Compound; Symmetry; System; Functional; Remark; Result
hexagonal Ru; P63/mmc; suspended (0001)-oriented film, 1.71 nm in thickness,, slab of 8 atomic layers, ordered F adlayer (7.9 atoms/nm²) on the top surface, 300 K, transport along [11-20]; r2SCAN meta-GGA; not checked against measurements; "G_ball/W (ΔE_F = -0.2 eV) 28.3 G₀/nm; G_ball/W (ΔE_F = -0.1 eV) 28.5 G₀/nm; G_ball/W (ΔE_F = +0.1 eV) 28.7 G₀/nm; G_ball/W (ΔE_F = +0.2 eV) 30.8 G₀/nm"
cubic RuAl intermetallic; Pm-3m; suspended (110)-oriented film, 0.63 nm in thickness,, slab of 3 atomic layers, ordered N adlayer (7.9 atoms/nm²) on the top surface, 300 K, transport along [1-10]; RPBE on rescaled r2SCAN geometries; not checked against measurements; "Sharvin conductance per unit width 3.37 G₀/nm; specific ballistic conductance G_b/A 0.407 ×10¹⁵ S/m²; Sharvin conductance per unit area relative to the bulk value 0.307; relative conductivity σ/σ_bulk (constant-τ approximation, same τ for both) 0.142; ballistic conductance normalised by that of the bare film for the same transport direction 0.465"
tetragonal MoSi2 (molybdenum silicide); I4/mmm; suspended (001)-oriented film, 0.78 nm in thickness,, [010] transport at 300 K, 6 atomic layers, two Si-terminated surfaces with an as-cut outer Si–Mo interlayer distance of 1.29 Å; r2SCAN meta-GGA; "not checked against measurements; very sensitive to the Fermi level"; "G_ball/W (ΔE_F = -0.2 eV) 8.06 G₀/nm; G_ball/W (ΔE_F = -0.1 eV) 5.00 G₀/nm; G_ball/W (ΔE_F = +0.1 eV) 3.76 G₀/nm; G_ball/W (ΔE_F = +0.2 eV) 5.19 G₀/nm"
cubic Ir; Fm-3m; suspended (111)-oriented film, 0.89 nm in thickness,, 4 ML, T = 300 K, I ∥ [10-1]; PBEsol on rescaled r2SCAN geometries; not checked against measurements; "G_ball/W (ΔE_F = -0.2 eV) 20.8 G₀/nm; G_ball/W (ΔE_F = -0.1 eV) 20.1 G₀/nm; G_ball/W (ΔE_F = +0.1 eV) 18.7 G₀/nm; G_ball/W (ΔE_F = +0.2 eV) 19.4 G₀/nm"
cubic Al3Sc intermetallic; Pm-3m; suspended (100)-oriented film, 1.02 nm in thickness,, thickness 5 atomic layers, two Al-terminated surfaces, plus an ordered top-side F adlayer, areal density 6 at./nm², T = 300 K, I ∥ [010]; PBEsol on rescaled r2SCAN geometries; not checked against measurements; "Sharvin conductance per unit width 5.66 G₀/nm; specific ballistic conductance G_b/A 0.431 ×10¹⁵ S/m²; Sharvin conductance per unit area relative to the bulk value 0.737; relative conductivity σ/σ_bulk (constant-τ approximation, same τ for both) 0.483; ballistic conductance normalised by that of the bare film for the same transport direction 0.820"
hexagonal WC (tungsten carbide); P-6m2; suspended (0001)-oriented film, 2.98 nm in thickness,, 21-atomic-layer slab, W termination on both surfaces, 300 K, current ∥ [1-100]; RPBE on rescaled r2SCAN geometries; not checked against measurements; "Sharvin conductance per unit width 12.1 G₀/nm; specific ballistic conductance G_b/A 0.312 ×10¹⁵ S/m²; Sharvin conductance per unit area relative to the bulk value 1.14; relative conductivity σ/σ_bulk (constant-τ approximation, same τ for both) 1.10"
cubic CoSi2 (cobalt silicide); Fm-3m; suspended (111)-oriented film, 2.97 nm in thickness,, 29 atomic planes thick, silicon outermost on each side, initially 1.53 Å from the silicon plane beneath, conduction along [1-21] at 300 K; r2SCAN meta-GGA; not checked against measurements; "Sharvin conductance per unit width 28.3 G₀/nm; specific ballistic conductance G_b/A 0.740 ×10¹⁵ S/m²; Sharvin conductance per unit area relative to the bulk value 0.911; relative conductivity σ/σ_bulk (constant-τ approximation, same τ for both) 0.763"
CuAl2; I4/mcm; free-standing 0.5 nm thick (100) film, 5 atomic layers, both faces Al-terminated and cut 1.09 Å above the next Al layer, 300 K, current along [010]; RPBE on rescaled r2SCAN geometries; not checked against measurements; "Sharvin conductance per unit width 8.30 G₀/nm; specific ballistic conductance G_b/A 1.26 ×10¹⁵ S/m²; Sharvin conductance per unit area relative to the bulk value 1.34; relative conductivity σ/σ_bulk (constant-τ approximation, same τ for both) 1.13"
hexagonal MoP (molybdenum phosphide); P-6m2; suspended (10-10)-oriented film, 0.84 nm in thickness,, 6 atomic planes, asymmetric terminations, P-terminated upper surface with an ordered array of 9.7 H adatoms per nm², 300 K, current parallel to [1-210]; PBEsol on rescaled r2SCAN geometries; not checked against measurements; "Sharvin conductance per unit width 6.91 G₀/nm; specific ballistic conductance G_b/A 0.641 ×10¹⁵ S/m²; Sharvin conductance per unit area relative to the bulk value 1.02; relative conductivity σ/σ_bulk (constant-τ approximation, same τ for both) 0.605; ballistic conductance normalised by that of the bare film for the same transport direction 0.869"
cubic NiAl intermetallic; Pm-3m; suspended (110)-oriented film, 4.05 nm in thickness,, 20 ML, T = 300 K, I ∥ [1-10]; RPBE on rescaled r2SCAN geometries; not checked against measurements; "Sharvin conductance per unit width 47.0 G₀/nm; specific ballistic conductance G_b/A 0.883 ×10¹⁵ S/m²; Sharvin conductance per unit area relative to the bulk value 0.886; relative conductivity σ/σ_bulk (constant-τ approximation, same τ for both) 0.815"
cubic Cu; Fm-3m; suspended (111)-oriented film, 0.62 nm in thickness,, slab of 3 atomic layers, ordered F adlayer (9 atoms/nm²) on the top surface, 300 K, transport along [10-1]; RPBE on rescaled r2SCAN geometries; not checked against measurements; "Sharvin conductance per unit width 6.13 G₀/nm; specific ballistic conductance G_b/A 0.746 ×10¹⁵ S/m²; Sharvin conductance per unit area relative to the bulk value 0.667; relative conductivity σ/σ_bulk (constant-τ approximation, same τ for both) 0.467; ballistic conductance normalised by that of the bare film for the same transport direction 0.615"
cubic Rh; Fm-3m; suspended (100)-oriented film, 0.76 nm in thickness,, slab of 4 atomic layers, ordered F adlayer (6.9 atoms/nm²) on the top surface, 300 K, transport along [001]; PBEsol on rescaled r2SCAN geometries; "not checked against measurements; functionals differ widely on its moments"; "G_ball/W (ΔE_F = -0.2 eV) 17.4 G₀/nm; G_ball/W (ΔE_F = -0.1 eV) 16.6 G₀/nm; G_ball/W (ΔE_F = +0.1 eV) 14.0 G₀/nm; G_ball/W (ΔE_F = +0.2 eV) 13.5 G₀/nm"
cubic Mo; Im-3m; suspended (100)-oriented film, 0.95 nm in thickness,, 6 ML, T = 300 K, I ∥ [011]; r2SCAN meta-GGA; not checked against measurements; "G_ball/W (ΔE_F = -0.2 eV) 14.0 G₀/nm; G_ball/W (ΔE_F = -0.1 eV) 12.5 G₀/nm; G_ball/W (ΔE_F = +0.1 eV) 11.1 G₀/nm; G_ball/W (ΔE_F = +0.2 eV) 8.96 G₀/nm"
cubic Ta; Im-3m; suspended (111)-oriented film, 0.67 nm in thickness,, 7 ML, T = 300 K, I ∥ [1-21]; PBEsol + non-self-consistent spin-orbit coupling on rescaled r2SCAN geometries; "not checked against measurements; functionals differ widely on its moments"; "G_ball/W (ΔE_F = -0.2 eV) 6.47 G₀/nm; G_ball/W (ΔE_F = -0.1 eV) 6.44 G₀/nm; G_ball/W (ΔE_F = +0.1 eV) 5.04 G₀/nm; G_ball/W (ΔE_F = +0.2 eV) 4.46 G₀/nm"
hexagonal Co; P63/mmc; suspended (0001)-oriented film, 2.97 nm in thickness,, 15 ML, T = 300 K, I ∥ [1-100]; RPBE on rescaled PBEsol geometries; not checked against measurements; "G_ball/W (ΔE_F = -0.2 eV) 39.7 G₀/nm; G_ball/W (ΔE_F = -0.1 eV) 40.1 G₀/nm; G_ball/W (ΔE_F = +0.1 eV) 42.0 G₀/nm; G_ball/W (ΔE_F = +0.2 eV) 44.0 G₀/nm"
cubic Al; Fm-3m; suspended (111)-oriented film, 2.99 nm in thickness,, 13 ML, T = 300 K, I ∥ [10-1]; RPBE on rescaled r2SCAN geometries; not checked against measurements; "Sharvin conductance per unit width 44.3 G₀/nm; specific ballistic conductance G_b/A 1.13 ×10¹⁵ S/m²; Sharvin conductance per unit area relative to the bulk value 0.781; relative conductivity σ/σ_bulk (constant-τ approximation, same τ for both) 0.665"
tetragonal NbAs (niobium arsenide); I41md; suspended (100)-oriented film, 0.69 nm in thickness,, 4 ML, T = 300 K, I ∥ [001]; r2SCAN meta-GGA; "not checked against measurements; a slightly lower magnetic state may exist"; "G_ball/W (ΔE_F = -0.2 eV) 1.04 G₀/nm; G_ball/W (ΔE_F = -0.1 eV) 1.28 G₀/nm; G_ball/W (ΔE_F = +0.1 eV) 2.01 G₀/nm; G_ball/W (ΔE_F = +0.2 eV) 2.18 G₀/nm"